Formula & Space group & Case & Method & Remark & E_form [eV] \\
\hline
MgF2 & Imma & neutral F self-interstitial, 24-atom supercell, F-rich conditions & DFT (PBE) & - & 0.22 \\
W3Hf3C5 & Cm & neutral W-on-Hf antisite (site 2 of 2), pure-element reservoirs, 33-atom supercell & DFT (PBEsol) & - & 2.33 \\
ordered Sn0.25Ge0.125Si0.625 & Pmm2 & neutral H interstitial defect, pure-element reservoirs, 32-atom supercell & DFT (PBEsol) & - & 1.23 \\
Al3InN3P & Cm & neutral N vacancy (site 2 of 3), pure-element reservoirs, 24-atom supercell & PBE+D3 & doubtful: it includes the strain energy of another functional's geometry & 2.71 \\